DFT results

| compound | symmetry | system | theory | result |
|---|---|---|---|---|
| sodalite-type Al₆O₁₆Sr₄W | I4̄3m | - | r2SCAN | shear modulus 45 GPa; Young's modulus 116 GPa |
| tetragonal AgAlBeCdS₄ | I4̄ | palladium replacing silver | the study of a defect (r2SCAN+rVV10, against HSE06's band edges) | defect's formation energy in mid-gap, under the growth that favours it 1.06 eV |